Simulation summary

We ran r2SCAN+D3(BJ) on Sn₂SSe₃ [P3̄m1] and found that its cell volume per atom is 24.5 Å3/atom. We ran DFT (LDA) on MgLi₂ [Fd3̄m] and found that its DOS within ~0.2 eV of E_F is 0.540 states/eV per atom. When Ru₂Pb₃S₇ [C2/m] (under 1 GPa) is calculated with DFT-r2SCAN, the DOS within ~0.4 eV of E_F is 0.512 states/eV per atom. When CuCoGe₂ [Pmn2₁] is calculated with PET-OMat-S (machine-learned potential), the E_f is -0.05 eV per atom.